LDA+SOC gives Mo4WRu3 (space group I4/mmm) (with the lattice vectors of Ta4WRu3) an electronic DOS in a window of about ±0.2 eV centered on the Fermi energy of 1.407 states/eV per atom.

HSEsol predicts that HfAg5 (space group P4/mmm) ((001) biaxial strain, ε = +1%) has an electronic DOS in a window of about ±0.2 eV centered on the Fermi energy of 0.453 states/eV per atom and a direction-averaged in-plane stress σip (positive for tension) of 0.956 GPa.

TM predicts that Sc3Pd2Mg3Si (space group P-62m) (remark: doubtful) has an electronic DOS in a window of about ±0.2 eV centered on the Fermi energy of 0.620 states/eV per atom.

AM05 predicts that Zr6CoSe2 (space group P-62m) has an electronic DOS in a window of about ±0.2 eV centered on the Fermi energy of 0.635 states/eV per atom.

r²SCAN+D3(BJ)-ATM gives ZrGa2-type TiAl2 an electronic DOS in a window of about ±0.2 eV centered on the Fermi energy of 0.399 states/eV per atom.

DFT (r2SCAN) gives Ca2CuO4 (space group I4/mmm) an electronic DOS in a window of about ±0.2 eV centered on the Fermi energy of 0.254 states/eV per atom.

hybrid DFT (HSE06) gives Pt2AgAu5 (space group I4/mmm) (-3% uniaxial strain along [110]) an electronic DOS in a window of about ±0.2 eV centered on the Fermi energy of 0.275 states/eV per atom, an E(ε) − E(0) of 3.714 meV/atom and a uniaxial stress (tension positive) of -2.023 GPa.

DFT-PBEsol predicts that Pt8NiPd (space group P4/m) has an electronic DOS in a window of about ±0.2 eV centered on the Fermi energy of 1.694 states/eV per atom, a spin polarization near the Fermi level of -14.96 % and a highest spin moment of any atom of 0.646 μB.

DFT-PBEsol gives Ru2Al3 (space group I4/mmm) an electronic DOS in a window of about ±0.2 eV centered on the Fermi energy of 0.276 states/eV per atom, an unscreened plasma energy averaged over polarisation directions of 4.329 eV, a basal-plane Drude plasma energy ħω_p of 4.851 eV, a ħω_p,c of 3.026 eV, a ρ × λ (directional average) of 16.69 10⁻¹⁶ Ω m² and an in-plane ρλ product of 13.64 10⁻¹⁶ Ω m².

hybrid DFT (HSE06) predicts that Mg3Cu2In (space group P4/mmm) (with the lattice vectors of Mg3Au2In) has an electronic DOS in a window of about ±0.2 eV centered on the Fermi energy of 0.296 states/eV per atom.

DFT (r2SCAN) gives BaCu2BP (space group I4mm) (with the lattice vectors of BaIr2BP) an electronic DOS in a window of about ±0.2 eV centered on the Fermi energy of 0.441 states/eV per atom, an unscreened plasma energy averaged over polarisation directions of 4.048 eV, a basal-plane Drude plasma energy ħω_p of 4.655 eV, a ħω_p,c of 2.413 eV, a ρ × λ (directional average) of 16.33 10⁻¹⁶ Ω m² and an in-plane ρλ product of 12.69 10⁻¹⁶ Ω m².

PBEsol+SOC predicts that MoIr (space group Cmmm) has an electronic DOS in a window of about ±0.2 eV centered on the Fermi energy of 0.830 states/eV per atom.